At the r2SCAN on HSE06 geometries level, the O_i–Al_Ga center in beta-Ga2O3 (space group C2/m) (charge +1, spin 1/2, on the Ga site with 6 O at a mean 2.00 Å, about C1 symmetry, nucleus: O with 1 O at 1.31 Å and 2 Ga at 2.06 Å, part of the defect, 1.31 Å from the atom with the most spin) shows a ¹⁷O quadrupolar coupling constant C_Q of -13.3 MHz and a ∫(ρ↑ − ρ↓) dV over the atom's Voronoi cell of 0.394 electrons.